| Compound | Space group | System | Method | Remark | Result |
|---|---|---|---|---|---|
| cesium gold iodide (Cs3AuI2) | Immm | - | PET-OMat-S (machine-learned potential) | - | volume per atom 57.8 Å³/atom |
| yttrium scandium copper germanide (YScCu2Ge2) | P3m1 | with the lattice vectors of YScAu2Ge2 | HSE12s+SOC | - | calculated band gap E_g 0.00 eV |
| magnesium yttrium fluoride (MgY2F8) | C2/m | [010] axis strained uniaxially by +3% | GGA-PBEsol | without LO-TO splitting | highest optical phonon frequency at Γ 599 cm⁻¹ |
| LaCr2Si2C | P4/mmm | - | SevenNet-0 (machine-learned potential) | - | volume per atom 14.7 Å³/atom |
| Ga2AlPAs2 | I-4m2 | at a pressure of 2 GPa | SCAN+rVV10 | - | volume per atom 21.3 Å³/atom |
| SiP | C2/m | - | rVV10 | - | lowest optical-branch frequency at the BZ center (negative for an imaginary mode) 94.99 cm⁻¹ |
| intermetallic LaAuInGa2 | Imm2 | - | LDA (VWN) | - | DOS within ~0.2 eV of E_F 0.306 states/eV per atom |
| Ag2CdGeS4 | I-42m | under uniaxial strain of +2% in the [100] direction, other dimensions fixed | HSE06 hybrid DFT | - | lowest optical-branch frequency at the BZ center (negative for an imaginary mode) 43.12 cm⁻¹ |
| Y4Bi3Sb | Cmmm | - | r2SCAN meta-GGA | - | volume per atom 31.2 Å³/atom |
| cesium silver telluride (Cs3AgTe) | P63/m | [0001] axis strained uniaxially by -0.5% | r2SCAN meta-GGA | - | mean transverse normal strain 0.110 % |
| YScAu | I4mm | - | OFR2 | - | enthalpy of formation -0.52 eV atom⁻¹ |
| Ga4Al3N5P2 | Cm | - | PET-MAD-S 1.6 (machine-learned potential) | - | Hill-averaged shear modulus G_H 81.46 GPa; E_VRH 205.1 GPa; isotropic Poisson ratio (VRH) 0.259; empirical Vickers hardness estimate 12.30 GPa; longitudinal wave velocity of the polycrystalline aggregate 7.530 km/s; transverse acoustic velocity v_T in polycrystalline form 4.295 km/s |